DFT results

At the r²SCAN on HSE06 geometries level, F incorporated on the O sublattice neighboring Y incorporated on the Zr sublattice (F_{O}–Y_{Zr}) in m-ZrO2 (charge -1, spin 1/2, on the O site with 3 Zr at a mean 2.09 Å, about C1 symmetry, nucleus: Zr with 7 O at 2.08 to 2.26 Å, 3.24 Å from the atom with the most spin) (remark: hardly checked against measurements for such a metal; much of the isotropic part may be the PAW potential's error; the isotropic part is numerically unsure by about 3 MHz; the orbital term is left out, and may be large; the isotropic part lacks core polarization; in a test radical the isotropic part was over 25% off the all-electron value) shows a ⁹¹Zr Fermi contact term A_iso of 27.2 MHz.